Computed values

Crystal & Space group & Functional & Remark & Result \\
\hline
Co2MnPt & No. 47 & LAK & not the ground state & density of states within about 0.2 eV of the Fermi level 0.898 states/eV per atom; mean Fermi velocity 2.812 10⁵ m/s; spin polarisation near the Fermi level -64.36 %; largest spin moment on one atom 3.362 μB \\
NiW & No. 166 & PBEsol & - & energy of formation 0.24 eV per atom \\